Simulation summary

According to PBEsol ΔSCF on r2SCAN+rVV10 geometries, a Cl atom (bonded to Si of the surface; one of 2 alike) of reacted MoOCl4 (split into Cl2MoO (on Si) and 2 × Cl (on Si)) on bare Si(100) p(2×2) surface with tilted dimers (θ = 0.85 nm⁻²) (remark: its lab check passed, but had no case like this; other products may be lower) has a Cl 2p3/2 binding energy (referenced to the vacuum level of the adsorbate-free surface, calibrated to one measured line) of 203.96 eV. At the HSE06 ΔSCF on r2SCAN+rVV10 geometries level, a Cl atom (in BCl2; bonded to B; Cl-B 1.75 Å) of reacted BCl3 (split into BCl2 (on O) and Cl (on Al)) on Al$_{2}$O$_{3}$ (amorphous, 7.2 surface F per nm²) (θ = 0.90 nm⁻²) (remark: its lab check passed, but had no case like this; one small patch, and a learned potential made the glass; the surface is metastable, as it has a lower form; other products may be lower) shows a Cl 2p3/2 binding energy (referenced to the vacuum level of the adsorbate-free surface, calibrated to one measured line) of 205.96 eV. According to r2SCAN ΔSCF on r2SCAN+rVV10 geometries, a Cl atom (in Cl3Si; bonded to Si, and to Zn of the surface) of reacted SiCl4 (split into Cl3Si (on O and Zn) and Cl (on Ga)) on pristine surface of amorphous InGaZnO$_{4}$ (θ = 0.86 nm⁻²) (remark: its lab check passed, but had no case like this; one small patch, and a learned potential made the glass; other products may be lower) has a Cl 2p3/2 binding energy (referenced to the vacuum level of the adsorbate-free surface, calibrated to one measured line) of 206.35 eV. According to r2SCAN ΔSCF on r2SCAN+rVV10 geometries, a Cl atom (in Cl3Hf; bonded to Hf; one of 2 alike) of the adsorbed product of the step O-H* + HfCl4 → O-HfCl3* + HCl on hydroxylated m-HfO$_{2}$(001) at a bridging OH coverage of 7.6 nm⁻² (θ = 0.95 nm⁻²) (remark: its lab check passed, but had no case like this; the product may have lower forms) has a Cl 2p3/2 binding energy (referenced to the vacuum level of the adsorbate-free surface, calibrated to one measured line) of 203.35 eV. At the r2SCAN ΔSCF on r2SCAN+rVV10 geometries level, a Cl atom (bonded to 3 Ru of the surface) of reacted MoOCl4 (split into Cl3MoO (on O and Ru) and Cl (on Ru)) on (2×2)-O/Ru(0001) (0.25 ML, hcp hollow) (θ = 0.99 nm⁻²) (remark: its lab check passed, but had no case like this; other products may be lower) shows a BE(Cl 2p3/2) relative to the Fermi edge with single-line experimental calibration of 198.41 eV. According to RPBE ΔSCF on r2SCAN+rVV10 geometries, a Cl atom (bonded to Ti, and to Ir of the surface; one of 2 alike) of intact adsorbed TiCl4 on 0.25 ML O(fcc)/Ir(111)-(2×2) (θ = 0.98 nm⁻²) (remark: its lab check passed, but had no case like this) has a BE(Cl 2p3/2) relative to the Fermi edge with single-line experimental calibration of 198.14 eV. At the r2SCAN ΔSCF on r2SCAN+rVV10 geometries level, a Cl atom (in ClH2OSi; bonded to Si) of the adsorbed product of the step O-SiHCl2* + H2O → O-SiHCl(OH)* + HCl (earlier: SiHCl3 binds at O-H and loses Cl as HCl) on α-cristobalite SiO$_{2}$ (101) with silanol number α$_{OH}$ = 4.9 nm⁻² (single silanols) (θ = 0.61 nm⁻²) (remark: its lab check passed, but had no case like this; the product may have lower forms) shows a Cl 2p3/2 binding energy (referenced to the vacuum level of the adsorbate-free surface, calibrated to one measured line) of 205.77 eV. According to PBEsol ΔSCF on r2SCAN+rVV10 geometries, a Cl atom (bonded to Al) of intact adsorbed AlCl3 on half-monolayer (2×1) phase of O in triply coordinated sites on Mo(110) (θ = 0.89 nm⁻²) (remark: its lab check passed, but had no case like this; at best metastable, as a reacted form is lower) has a BE(Cl 2p3/2) relative to the Fermi edge with single-line experimental calibration of 199.41 eV. At the RPBE ΔSCF on r2SCAN+rVV10 geometries level, a Cl atom (in Cl3MoO; bonded to Mo, and to Cu of the surface; one of 2 alike) of the adsorbed product of the step MoOCl4 → MoOCl3* + Cl* on bare Cu(111) (coverage 1.14 per nm²) (remark: its lab check passed, but had no case like this; may be in another magnetic state; the product may have lower forms) shows a BE(Cl 2p3/2) relative to the Fermi edge with single-line experimental calibration of 198.33 eV. According to r2SCAN ΔSCF on r2SCAN+rVV10 geometries, a Cl atom (in Cl3Hf; bonded to Hf) of the adsorbed product of the step HfCl4 → HfCl3* + Cl* on bare anatase TiO2(101) (coverage 0.86 per nm²) (remark: its lab check passed, but had no case like this; the product may have lower forms) has a Cl 2p3/2 binding energy (referenced to the vacuum level of the adsorbate-free surface, calibrated to one measured line) of 203.74 eV.